DFT results

When Mn on Ga's site next to Zn on Ga's site in wurtzite GaN in P63mc (charge -1, spin 2, about Cs symmetry, nucleus: Mn with 4 N at 1.89 to 2.01 Å, part of the defect and with the most spin) is calculated with HSE06 (remark: not checked against measurements; the sign means little, as η is near 1), the quadrupole coupling eQVzz/h of ⁵⁵Mn is 47.6 MHz and the field-gradient asymmetry η is 0.99.